Computed values

Ba₃La in Pm-3m was studied in DFT-PBEsol, where its λep equals 0.552 and its electron mean free path at 300 K equals 3.366 nm.
K₄AuICl₂ in P2/m was studied in MACE-MPA-0 (machine-learned potential), where its bulk modulus B equals 15 GPa.
Within DFT-PBEsol, SrPtSeO₆ in P312 is found to have a Debye temperature from elastic constants of 395.7 K.
Within DFT (r2SCAN), In2Ga2PAs3 in R3m (+1% biaxial strain in the (10-10) plane) is found to have a cell volume per atom of 25.3 Å3/atom.
Within DFT (r2SCAN), K2LaYTe4 in P2/m is found to have a K–neighbour distance averaged over the 6 closest atoms of 3.542 Å.
Zr₃TiIn₂C₂ in P3m1 was studied in PET-MAD-S 1.6 (machine-learned potential), where its c44 equals 68.18 GPa, its Hill-averaged Poisson ratio equals 0.197, its longitudinal sound speed in the polycrystalline material equals 5.475 km/s, its transverse elastic wave velocity in the polycrystal equals 3.362 km/s and its Debye temperature from elastic constants equals 424.7 K.
Within r2SCAN+D3(BJ), SiGeTe₂I₂ in P-1 is found to have an electron effective mass m* of 0.18 m_e.
Within hybrid DFT (HSE06), Ba₂NiSi₃ in Pmm2 is found to have an E_form of -0.44 eV per atom.